DFT results

Within HSE06, rhombohedral Sr₂HfSi₂O₈ (R-3m, #166) is found to have a calculated band gap of 4.84 eV.
triclinic CdIn₇Ga₂ON₉ (P1, #1) was studied in r²SCAN, where its bulk modulus B equals 143 GPa.
Within r²SCAN, tetragonal Sc₂CuN (P4/mmm, #123) is found to have a magnetic moment of 0.00 μ_B/atom.
Within r²SCAN, Dy3BiO3 (P-1) (temperature: 300) is found to have a phonon thermal conductivity along the c axis at 300 K from r2SCAN Boltzmann transport calculations of 3.31 W/(m·K).
Within r²SCAN, Ti2FeNiSn2 (P-4m2) is found to have a bulk modulus B of 118 GPa.
Within PBEsol, with HSE06's band energies, tetragonal Rb₃Au₂Br (I4/mmm, #139) is found to have a hole momentum relaxation time of 7 fs, a hole mobility μh along the tetragonal, trigonal or hexagonal c axis of 3 cm² V⁻¹ s⁻¹, a hole mobility μh along the most favorable axis, calculated with full matrix elements of 8 cm² V⁻¹ s⁻¹, a magnitude of the thermoelectric power α for hole doping of 10¹⁸ cm⁻³ within that model of 630 uV/K, a density of states effective mass m*d of holes from HSE06 bands of 5.53 mₑ and a product of the hole mobility and the 3/2 power of the relative DOS effective mass of 77 cm² V⁻¹ s⁻¹.
MgGeAs2 (Pna21) was studied in r²SCAN, where its average volume per atom equals 24.7 Å^3/atom.
cubic CrFe₃Si₄ (Im-3m, #229) was studied in r²SCAN, where its average volume per atom equals 10.5 Å^3/atom.